Calculated properties

4H-SiC (P63mc), Sc on Si's site, 4H polytype, charge -1, on the Si site with 4 C at 1.88 to 1.89 Å by r2SCAN (remark: such values missed their lab check; the frozen core may make Si's shifts 10 to 20% too large) -> mean initial-state Si 2p binding energy shift of 9 atoms at 3.1 Å from the defect centre, relative to the pristine crystal -0.49 eV, initial-state chemical shift of the silicon 2p binding energy for one atom 3.2 Å from the centre of the defect, referenced to the perfect lattice -0.45 eV